Simulation summary

an extra In atom in amorphous SiOCN with 11% H, Fermi level at mid-gap
functional: r²SCAN+rVV10 on r²SCAN geometries
remark: not checked against measurements; the glass is a bond-switching model
ground-state charge state: 1 e

clean TiN(100) surface, F atom (bonded to W; one of 2 alike) of intact adsorbed WF6, coverage 0.86 per nm²
functional: r²SCAN ΔSCF on r²SCAN+rVV10 geometries
remark: its lab check passed, but had no case like this
F 1s core-electron binding energy (CEBE) from E$_F$ on a scale anchored to one measured line: 683.60 eV

a free-standing (010) film of 6 cation layers cut from monoclinic (P21/c) HfO2, bare
functional: r²SCAN+rVV10
remark: the same calculation in HSE06 missed its lab check; the k-mesh can miss a band edge
bulk-referenced ionization potential (average of the two surfaces): 8.27 eV

the gas-phase reaction Al(C2H5)2(acac) → Al(C2H5)(acac) + C2H5, acac: acetylacetonate
functional: RPBE//PBE0-D3(BJ)
remark: not checked against measurements
enthalpy of reaction at 298 K: 263.7 kJ mol⁻¹

adsorbed atomic N on Si-terminated CoSi$_2$(111) precovered with SiCl at 5.4 × 10¹⁴ cm⁻², 1.12 nm² cell
functional: RPBE//rev-vdW-DF2
remark: the same calculation in rev-vdW-DF2 missed its lab check on clean surfaces
formation energy relative to NH$_3$(g) and H$_2$(g): 2.02 eV

adsorbate-free Si-terminated Ge(001) surface with 2×1 periodicity, reaction PH3(g) → PH2* + H* (dissociative adsorption) at the two atoms of one dimer (bare Si and bare Si), 2.56 nm² cell
functional: HSE06-D3(BJ)//r²SCAN+rVV10
remark: r2SCAN+rVV10 missed its lab check on barriers
activation barrier relative to the adsorbed state: 0.72 eV
energy of the transition state above the separated reactants: -0.65 eV
E$_a$,rev: 1.77 eV

Ru_3 cluster adsorbed on Co(0001), lowest form found, unreacted with the surface
functional: RPBE
remark: the same calculation in r2SCAN+rVV10 missed its lab check; its magnetic state differs between methods
E$_b$ = [n E$_{adatom}$/slab − E$_{cluster}$/slab − (n − 1) E$_{slab}$]/n: 0.35 eV
energy to remove one atom from the cluster as an isolated adatom: 0.72 eV
formation energy per metal atom (reference: bulk metal): 1.44 eV
E$_b$/n relative to isolated gas-phase atoms (positive = bound): 4.53 eV

SiH3F adsorbed on Si-terminated Mo5Si3(110)
functional: rev-vdW-DF2
zero-point energy change on adsorption (ΔZPE): 0 eV
net Bader charge of the adsorbate: -0.37 e
adsorbate-induced work function change, one adsorbate per 1.01 nm²: 0.07 eV
highest harmonic vibrational frequency of the adsorbate: 2149 1/cm

gas-phase dissociation SiCl(NMe2)⁻ → Si(NMe2) + Cl⁻
functional: ωB97M-V//ωB97X-D3(BJ)
remark: not checked against measurements
dissociation energy D_0: 1.16 eV

a-Si$_2$N$_2$O (NH$_2$: 1.7 nm⁻², OH: 3.4 nm⁻², NH: 3.4 nm⁻²), reaction O-H* + Si3H8 → O-SiH2(SiH3)* + SiH4, 1.18 nm² cell
functional: rev-vdW-DF2//r²SCAN+rVV10
remark: r2SCAN+rVV10 missed its lab check on barriers; its edge-sharing tetrahedra may be unusually reactive; one patch of a glass that a learned potential made; the slab has a lower form
activation energy from the adsorbed state: 1.58 eV
saddle-point energy relative to the isolated reactants: 1.05 eV

hydroxylated α-Al2O3(1-102), with 4.1 terminal OH and 4.1 bridging OH per nm², reaction O-H* + HfCl4 → O-HfCl3* + HCl (first ligand exchange), 1.22 nm² cell
functional: rev-vdW-DF2//r²SCAN+rVV10
remark: not checked against measurements
E$_{ads}$ before reaction (negative = bound): -2.52 eV
ΔE$_{rxn}$ from the separated reactants to the separated products: -1.58 eV
best-site reaction energy including product desorption, from separated reactants to separated products (best of the sites found): -1.59 eV
reaction energy to the adsorbed product state, referenced to the separated reactants, before desorption: -1.84 eV
E$_{des}$ (product): 0.26 eV

reaction SnF$_3$I⁺(g) → SnF$_2$I⁺(g) + F(g)
functional: ωB97M-V//ωB97X-D3(BJ)
remark: not checked against measurements
dissociation energy D_0: 2.90 eV

the reaction Al(CH3)Cl2* → AlCl2* + CH3* on Al/Ir-terminated IrAl(110)
functional: RPBE//rev-vdW-DF2
remark: this method puts whole depositions too far uphill
energy change of the surface reaction, each species adsorbed on its own: -0.25 eV

the gas-phase dissociative ionization e⁻ + NCl2Br → NClBr + Cl⁺ + 2 e⁻
functional: r²SCAN-D4//ωB97X-D3(BJ)
remark: not checked against measurements
thermochemical onset at 0 K: 14.39 eV

dissociative electron attachment to gas-phase ReO$_3$F yielding ReO$_2$F⁻ + O
functional: B2GP-PLYP-D3(BJ)//ωB97X-D3(BJ)
remark: not checked against measurements
thermochemical onset at 0 K: 4.08 eV

VSi2 in P6222, randomly placed V atoms on Si sites, 12.2 per 100 lattice sites, or 18% of the Si sites
functional: DFT-PBEsol
mass per unit volume: 5.06 g/cm³
volumetric strain with respect to the ideal crystal with an equal number of sites (error bar of at least 0.5 percentage points): 1.4 %

the reaction AlH(iPr-amd)* → Al(iPr-amd)* + H* on Cu(111), iPr-amd: N,N'-diisopropylacetamidinate
functional: RPBE//rev-vdW-DF2
remark: this method puts whole depositions too far uphill
energy change of the surface reaction, each species adsorbed on its own: -0.09 eV

rhombohedral YOF, interstitial copper atom
functional: DFT-HSE06
nearest-neighbour distance d$_{NN}$ of Cu (neighbour: O), charge +3: 1.88 Å
nearest-neighbour distance d$_{NN}$ of Cu (neighbour: O), charge +2: 1.89 Å
nearest-neighbour distance d$_{NN}$ of Cu (neighbour: O), charge +1: 1.96 Å

Cl + Ta system (two neutral atoms in free space), lowest electronic state found, spin-unrestricted
functional: scalar-relativistic MP2
remark: unlike r2SCAN's
2M_S at R = 0.7 Å: 0.00
2M_S at R = 1.3 Å: 2
2M_S at R = 1.4 Å: 2
2M_S at R = 1.5 Å: 2
2M_S at R = 1.6 Å: 2

amorphous In-Ga-Zn-O (In:Ga:Zn = 1:1:2), O atom (of a hydroxyl; neighbours Ga at 1.93 Å (which has 4 O), Zn at 2.06 Å (4 O), Zn at 2.23 Å (5 O); H at 0.995 Å; 0.99 Å from the defect) at an O vacancy holding two H (charge +2; as one H on metal and a hydroxyl; the missing O was bonded to 1 In, 1 Ga and 2 Zn; nearest metals In at 2.0 Å, Zn at 2.2 Å, Zn at 2.4 Å, Ga at 2.6 Å and Zn at 3.5 Å)
functional: DFT-r2SCAN
remark: such values missed their lab check; a learned potential made the glass; includes a lasting rearrangement of the glass
nuclear quadrupole coupling constant C_Q of ¹⁷O: -4.78 MHz
quadrupole asymmetry parameter η: 0.49

C in #227, under a constant hydrostatic tension of 2 GPa, in shear on (111) along [11-2], other stresses relaxed, stress and strain counted from the hydrostatic state
functional: DFT-PBEsol
Cauchy shear stress at 1.4% shear strain: 6.83 GPa
Cauchy shear stress at 3.5% shear strain: 16.7 GPa
Cauchy shear stress at 7% shear strain: 32.2 GPa
Cauchy shear stress at 10.5% shear strain: 46.4 GPa
Cauchy shear stress at 14% shear strain: 58.9 GPa
Cauchy shear stress at 17.5% shear strain: 69.8 GPa

amorphous indium zinc oxide with an atomic In:Zn ratio of 1:1, In atom (bonded to 5 O at 2.04 to 2.34 Å), defect-free, quenched sample 3
functional: LAK on r²SCAN geometries
remark: such values missed their lab check, which had only other elements; a learned potential made the glass
¹¹⁵In C_Q: -286 MHz

a-InGaZnO$_4$ model prepared by cooling at 3 K/ps, O atom (bonded to 2 In, 1 Ga and 1 Zn; 2.53 Å from the defect) at an O vacancy holding one H (charge -1; as H on metal; the missing O was bonded to 1 In and 2 Ga; nearest metals Ga at 1.6 Å, In at 1.6 Å, Ga at 2.2 Å, In at 3.1 Å and Ga at 3.6 Å)
functional: HSE06 on r²SCAN geometries
remark: such values missed their lab check; a learned potential made the glass; metals trap two of the electrons, and in HSE06 such forms are almost never as stable as charge +1
nuclear quadrupole coupling constant C_Q of ¹⁷O: 3.00 MHz

amorphous SiO2 with 4.1 OH per nm², reaction [C2H2O2]H* + RuO4 → [C2H2O2]ORuO2(OH)* at a full inhibitor layer of acetic acid (bound by AcOH + OH* → C2H3O2* + H2O; 3.4 per nm²), less one molecule per cell,, 1.45 nm² cell, gas at 10 Pa
functional: transition-state theory on r²SCAN+rVV10
remark: not checked against measurements; one patch of a glass that a learned potential made; the slab has a lower form; with estimated vibrations
log10(r$_{net}$ / s⁻¹) per site at 150 °C, competing reactions neglected: -9.0
log10(r$_{net}$ / s⁻¹) per site at 250 °C, competing reactions neglected: -7.4
log10(r$_{net}$ / s⁻¹) per site at 350 °C, competing reactions neglected: -6.2

Si–O bond breaking by H$_3$PO$_4$(aq) in the oxide of SiGe modeled as a SiF$_3$-OGe(OH)$_3$ cluster, 3 further explicit waters, etchant at 1 mol/L, associative path
functional: r²SCAN-D4/SMD//B3LYP-D4
remark: this method missed its lab check
ΔG of the reactant complex vs. separated reactants (25 °C): 9.7 kJ mol⁻¹
ΔG of the first intermediate (adduct) vs. separated reactants at 25 °C: 2.1 kJ mol⁻¹
free energy of the second transition state (formation of the Si–O bond) relative to the isolated reactants at 25 °C: 16.0 kJ mol⁻¹
G(INT2, adduct) − G(separated reactants) at 25 °C: 7.9 kJ mol⁻¹
relative Gibbs energy of the third transition state (hydrogen transfer, 25 °C, separated reactants = 0): 16.0 kJ mol⁻¹
Int3 adduct free energy vs. free reactants (25 °C): 16.0 kJ mol⁻¹

CsCl-type NiAl(110) / one sheet of h-BN / CsCl-type NiAl(110) junction, listed from the bottom up, matched at 9:20:9 surface cells, strained by up to 1.6%, each crystal's close-packed rows turned from the last one's by 14° then 14°, taking the sheet's zigzag rows
functional: r²SCAN+rVV10
remark: an idealized interface; a lower structure may exist
net Bader charge of the lower NiAl layer normalised by area: 0.1 e/nm²
net Bader charge per area of the h-BN: -0.3 e/nm²
Bader-partitioned net charge per unit area of the upper NiAl: 0.1 e/nm²

MoSi$_2$ in #139, C11b structure, in uniaxial strain normal to (001), lateral lattice held
functional: RPBE
remark: not checked against measurements; in r2SCAN an instability sets in before the peak
theoretical strength in uniaxial strain, taken at the first true-stress peak: 33.9 GPa
engineering strain at the peak of the tensile stress–strain curve: 18 %

C + Ir system (two neutral atoms in free space), lowest electronic state found, relative to the separate atoms
functional: scalar-relativistic LDA
remark: not checked against measurements; lacks spin-orbit coupling, which matters here
interaction energy at a separation of 0.8 Å: 119.8 eV
interaction energy at a separation of 0.9 Å: 64.44 eV
interaction energy at a separation of 1 Å: 32.66 eV
interaction energy at a separation of 1.1 Å: 14.07 eV
interaction energy at a separation of 1.2 Å: 3.101 eV
interaction energy at a separation of 1.3 Å: -3.283 eV

gas-phase dissociative ionization e⁻ + ZrEtCl2 → ZrCl2 + C2H5⁺ + 2 e⁻
functional: B2GP-PLYP-D3(BJ)//ωB97X-D3(BJ)
remark: not checked against measurements
thermochemical onset at 0 K: 11.07 eV

CHCHC adsorbed on Ir(111) precovered with 3.9 O per nm², 1.03 nm² cell
functional: rev-vdW-DF2
net Bader charge of the adsorbate: -0.47 e
adsorbate-induced work function change: -0.56 eV
highest harmonic vibrational frequency of the adsorbate: 3050 1/cm

free-standing ZrO$_2$ slab (parent phase: tetragonal P42/nmc, orientation: (112), cation layers: 8), indexed on a 3.6 × 3.6 × 5.2 Å cell, with 1 × (3 O replaced by 2 N) on each face per 37 Å² cell
functional: HSE06 on r²SCAN+rVV10 geometries
remark: not checked against measurements; it may have no barrier to the lower form; only metastable
E$_{surf}$ (mean of both faces, relative to the crystal and free NH3 and H2O at 0 K): 3.3 J m⁻²
excess energy over the bulk monoclinic (P21/c) polymorph and free NH$_3$ and H$_2$O molecules at 0 K: 1033.6 meV per cation
substitution energy relative to the bare film per 3 O replaced with 2 N, with NH$_3$ as reactant and H$_2$O as product (negative if favourable): 3.807 eV
absolute electrostatic potential energy difference between the vacuum regions on either side of the slab: 0.19 eV
ionization potential change ΔI compared with the bare slab (bulk valence band top to vacuum level, both faces averaged): -0.27 eV

Y2Cu2In in P4/mbm, r2SCAN structure
functional: HSE06 + Boltzmann transport with a constant mean free path
remark: the same calculation in r2SCAN missed its lab check
ordinary Hall coefficient R$_0$ at 295 K in a weak field parallel to a (negative for electron-like carriers): 0.973 ×10⁻¹⁰ m³/C
ordinary Hall coefficient R$_0$ in the low-field limit (T = 295 K, H ∥ c, negative for electrons): 2.22 ×10⁻¹⁰ m³/C
orientationally averaged weak-field ordinary Hall coefficient at 295 K: 1.39 ×10⁻¹⁰ m³/C